rev-vdW-DF2//r2SCAN+rVV10 gives MoCl5 adsorbed on bare Ru(10-10) (0.92 nm² cell) (remark: this method missed its lab check on desorption; its electronic state is in doubt; r2SCAN+rVV10's magnetism here may be an artefact) a molecular adsorption energy (negative if bound) of -6.97 eV.
transition-state theory on r2SCAN+rVV10 gives the reaction CH3O3S* → CH3O2S* + O* at a full inhibitor layer of methanesulfonic acid (bound by MeSO3H → CH3SO3* + ½ H2; 6.1 per nm²) on bare W(110) (1.48 nm² cell) (remark: this method missed its lab check on layers' densities and losses; the products may lie far above their lowest places; with estimated vibrations) a common logarithm of the rate coefficient for the reverse process (per second) at 250 °C of -10.8.